CH2C(O)CHCC(C)CC* + O* → CHC(O)CHCC(C)CC* + OH* on Ru(10-11)
functional: harmonic transition-state theory on r²SCAN+rVV10//rev-vdW-DF2
remark: the same calculation in rev-vdW-DF2 missed its lab check on barriers
log10 of the forward rate constant in s⁻¹ at 200 °C, per site at unit coverages: 0.7
log10 of the forward rate constant in s⁻¹ at 300 °C, per site at unit coverages: 2.8
log10 of the forward rate constant in s⁻¹ at 400 °C, per site at unit coverages: 4.3
log10 of the site-normalized backward rate constant in s⁻¹ at unit coverages, 300 °C: 6.2

CH3C(O)O* + O* → CH2C(O)O* + OH* on Mo(110)
functional: harmonic transition-state theory on r²SCAN+rVV10//rev-vdW-DF2
remark: the same calculation in rev-vdW-DF2 missed its lab check on barriers
log10 of the forward rate constant in s⁻¹ at 200 °C, per site at unit coverages: -1.3
log10 of the forward rate constant in s⁻¹ at 300 °C, per site at unit coverages: 1.1
log10 of the forward rate constant in s⁻¹ at 400 °C, per site at unit coverages: 2.8
log10 of the site-normalized backward rate constant in s⁻¹ at unit coverages, 300 °C: 8.6

HCOOH* dissociation to CHOH* + O* on F/Ir(111) with 11.6 F atoms/nm², 1.03 nm² cell
functional: harmonic transition-state theory on r²SCAN+rVV10//rev-vdW-DF2
remark: the same calculation in rev-vdW-DF2 missed its lab check on clean surfaces' barriers
log10 k_fwd (s⁻¹) at 200 °C: -7.3
log10 k_fwd (s⁻¹) at 300 °C: -3.9
log10 k_fwd (s⁻¹) at 400 °C: -1.4
log10 of the site-normalized backward rate constant in s⁻¹ at unit coverages, 300 °C: -0.3

the reaction CCHCHCHCCH2CH2CHO* → CCHCHCHCCH2CH2CO* + H* on Rh(111)
functional: harmonic transition-state theory on optB88-vdW//rev-vdW-DF2
remark: the same calculation in rev-vdW-DF2 missed its lab check on barriers
log10 k_fwd (s⁻¹) at 200 °C: 12.5
log10 k_fwd (s⁻¹) at 300 °C: 12.7
log10 k_fwd (s⁻¹) at 400 °C: 12.8
log10 of the site-normalized backward rate constant in s⁻¹ at unit coverages, 300 °C: 6.0